1. monoclinic Sn$_3$GeSi$_2$ (Cm), (0 1 0) slab, H-passivated thin film, t = 6.4 Å: HSE06 (remark: doubtful: it includes the strain energy of another functional's geometry) surface formation energy with respect to the bulk and H$_2$ molecules 0.243 J/m2
2. monoclinic Sn$_2$Si$_5$ (C2/m), (1 0 0) slab, H-passivated thin film, t = 16.4 Å: PBEsol surface formation energy with respect to the bulk and H$_2$ molecules 0.395 J/m2
3. monoclinic ordered Ge$_{0.4}$Si$_{0.6}$ (C2/c), (1 1 0) slab, H-passivated thin film, t = 9.4 Å: PBEsol surface formation energy with respect to the bulk and H$_2$ molecules 0.310 J/m2
4. monoclinic Ge$_5$Si (P2$_1$/m), (0 1 0) slab, H-passivated thin film, t = 8.0 Å: optB88-vdW (remark: doubtful: it includes the strain energy of another functional's geometry) surface formation energy with respect to the bulk and H$_2$ molecules 0.428 J/m2
5. SnSiGe2 (Pmc21), (010) surface, 21.3 Å film, hydrogen-capped: r2SCAN surface formation energy with respect to the bulk and H$_2$ molecules 0.404 J/m2
6. orthorhombic ordered Sn$_{0.25}$Ge$_{0.75}$ (Cmcm), (0 0 1) slab, H-passivated thin film, t = 4.2 Å: vdW-DF3-opt1 (remark: doubtful: it includes the strain energy of another functional's geometry) surface formation energy with respect to the bulk and H$_2$ molecules 0.423 J/m2
7. monoclinic GeSi$_5$ (P2/c), (0 1 0) slab, H-passivated thin film, t = 10.9 Å: PET-OMat-S (machine-learned potential) (remark: doubtful: the cell's symmetry or starting geometry may have kept it from a lower structure) surface formation energy with respect to the bulk and H$_2$ molecules 0.434 J/m2
8. monoclinic Ge$_2$Si$_5$ (C2/m), (1 0 0) slab, H-passivated thin film, t = 15.7 Å: LDA (remark: doubtful: it includes the strain energy of another functional's geometry) surface formation energy with respect to the bulk and H$_2$ molecules 0.312 J/m2
9. monoclinic ordered Sn$_{0.5}$Ge$_{0.25}$Si$_{0.25}$ (P2$_1$/m), (0 1 0) slab, H-passivated thin film, t = 8.6 Å: LDA (remark: doubtful: it includes the strain energy of another functional's geometry) surface formation energy with respect to the bulk and H$_2$ molecules 0.328 J/m2
10. monoclinic Si$_3$Ge$_2$Sn (Cm), (0 1 0) slab, H-passivated thin film, t = 8.0 Å: vdW-DF2 (remark: doubtful: it includes the strain energy of another functional's geometry) surface formation energy with respect to the bulk and H$_2$ molecules 0.234 J/m2
11. monoclinic ordered Ge$_{0.8}$Si$_{0.2}$ (C2/m), (1 0 0) slab, H-passivated thin film, t = 5.7 Å: PBEsol surface formation energy with respect to the bulk and H$_2$ molecules 0.457 J/m2
12. orthorhombic ordered Sn$_{0.5}$Ge$_{0.5}$ (Pmma), (0 0 1) slab, H-passivated thin film, t = 18.5 Å: HSE06 (remark: doubtful: it includes the strain energy of another functional's geometry) surface formation energy with respect to the bulk and H$_2$ molecules 0.812 J/m2
13. monoclinic Si (P2$_1$/m), (1 0 0) slab, H-passivated thin film, t = 14.2 Å: r2SCAN (remark: doubtful: the cell isn't fully relaxed) surface formation energy with respect to the bulk and H$_2$ molecules 0.108 J/m2
14. SnGe4 (I41/a), (100) surface, 9.2 Å film, hydrogen-capped: HSE06 (remark: doubtful: it includes the strain energy of another functional's geometry) surface formation energy with respect to the bulk and H$_2$ molecules 0.393 J/m2
15. Ge3Si (P21/m), (110) surface, 10.1 Å film, hydrogen-capped: MACE-MPA-0 (machine-learned potential) surface formation energy with respect to the bulk and H$_2$ molecules 0.320 J/m2
16. monoclinic SnSi$_2$Ge$_3$ (C2/m), (1 1 0) slab, H-passivated thin film, t = 7.9 Å: LAK (remark: doubtful: it includes the strain energy of another functional's geometry) surface formation energy with respect to the bulk and H$_2$ molecules 0.155 J/m2